Calculated properties

- orthorhombic tungsten diphosphide: r2SCAN heat of formation -0.4 eV atom⁻¹
- Mg2Ag2In in I4mm, spin-unpolarized: r2SCAN heat of formation -0.2 eV atom⁻¹
- MgNiZnGe in F-43m: r2SCAN heat of formation 0.0 eV atom⁻¹
- lanthanum yttrium sulfide in Pnma: r2SCAN heat of formation -2.5 eV atom⁻¹
- GST-225 in P3m1: r2SCAN+D4 heat of formation -0.1 eV atom⁻¹; vs lab value: Ge2Sb2Te5 (layered tetradymite-like, P-3m1): formation enthalpy = -96.16 kJ/mol (298 K, silver-saturated, extrapolated from 455-505 K, EMF of galvanic cells)
- PdRuAs2Se2 in P21/c: r2SCAN+rVV10 heat of formation -0.4 eV atom⁻¹
- CaIn2Te4 in I-42m: r2SCAN+rVV10 heat of formation -0.7 eV atom⁻¹
- NaTl3Th2Te6 in C2/m: r2SCAN+rVV10 heat of formation -1.0 eV atom⁻¹
- Cs2MgHgBr6 in Fm-3m: r2SCAN heat of formation -1.5 eV atom⁻¹
- Rh2TlPb in Fm-3m: r2SCAN heat of formation 0.1 eV atom⁻¹
- LiSr2NCl2 in P-3m1: r2SCAN heat of formation -1.8 eV atom⁻¹
- GaZrS3 in R3m: r2SCAN+rVV10 heat of formation -1.4 eV atom⁻¹